Simulation summary

compound & symmetry & system & theory & remark & magnetic moment per atom [Bohr magnetons per atom] & experiment \\
\hline
YMnAl & - & (100) film, about 10 Å thick (on the ordered crystal's own axes), with As for the outermost Al & DFT (PBE) & - & 0.80 & - \\
Fe4Ni & - & (001) film, about 7 Å thick, with Mn for the outermost Fe & DFT (PBEsol) & - & 1.21 & - \\
Ru2FeSn & Fm-3m & (110) surface, 8.7 Å film & DFT (PBE) & - & 0.92 & - \\
L10 iron palladium(110) surface & - & 5.7 Å thick & AM05 & - & 1.73 & - \\
L10 NiFe(101) surface & P4/mmm, #123 & 10.1 Å thick & DFT (PBE) & - & 1.64 & - \\
FeSn2 & I4/mcm & (101) surface, 4.1 Å film & DFT-LDA & not the ground state & 0.71 & - \\
MnFe$_{6}$(001) surface & C2/m, #12 & 5.6 Å thick & DFT (PBE) & - & 2.40 & - \\
fcc nickel(001) surface & - & 5.3 Å thick & DFT-LDA & - & 0.71 & - \\
MnAu$_{2}$ & I4/mmm, #139 & - & DFT (PBE) & - & 1.32 & saturation moment per atom = 1.13 μB (tetragonal, in a saturating field, field-induced ferromagnetic state, fields up to 300 kOe, pulsed-field magnetization) \\
BiVSe4 & P2/m & - & PBE+D3(BJ) & doubtful: the cell's symmetry or starting geometry may have kept it from a lower structure & 0.07 & - \\
Fe4Co & I4/m & - & r2SCAN meta-GGA & - & 2.49 & - \\
BaSrSbVO$_{6}$ & F-43m, #216 & - & r2SCAN meta-GGA & - & 0.20 & - \\
MnCoPdNi(110) surface & Pmm2, #25 & 6.5 Å thick & DFT (PBE) & - & 1.66 & - \\
V$_{2}$CoNiSiGe & I2$_{1}$2$_{1}$2$_{1}$, #24 & - & r2SCAN meta-GGA & - & 0.17 & - \\
CoFe(11-20) surface & P-6m2, #187 & 6.1 Å thick & DFT (PBE) & doubtful & 2.26 & - \\
HfVSe$_{2}$Te$_{2}$ & Pm, #6 & ultrathin sheet, 2 ML & PBE+D3(BJ) & - & 0.24 & - \\
manganosite (manganous oxide) & - & (001) slab, 8.9 Å thick & DFT (PBE) & not the ground state & 2.43 & - \\
L12 Ni3Pd & Pm-3m & (111) surface, 6.3 Å film & r2SCAN meta-GGA & - & 0.80 & - \\
Rb$_{4}$MoSe$_{2}$S$_{2}$ & Cmm2, #35 & - & DFT (PBE) & - & 0.22 & - \\
RhCo & Amm2 & (010) surface, 3.7 Å film & DFT (PBEsol) & - & 1.35 & - \\
vanadium trichloride & R-3, #148 & ultrathin sheet, 1-layer & PBE+D3(BJ) & - & 0.50 & - \\
Ca$_{2}$VTaO$_{6}$ & P4/mmm, #123 & - & DFT (PBE) & - & 0.19 & - \\
La2Co2O3Se2 & I4/mmm & (100) surface, 4.0 Å film & DFT (PBEsol) & not the ground state & 0.50 & - \\
manganese thiophosphate & C2/m, #12 & ultrathin sheet, 1-layer & rev-vdW-DF2 & not the ground state & 1.00 & - \\